Within HSE06 on r²SCAN geometries, an In atom (bonded to 5 O at 2.04 to 2.26 Å) in a-InGaZnO4 obtained at a quenching rate of 270 K ps⁻¹ (defect-free, melt-quenched sample 4) (remark: such values missed their lab check, which had only other elements; a learned potential made the glass) is found to have a quadrupole coupling constant C_Q of ¹¹⁵In of -211 MHz.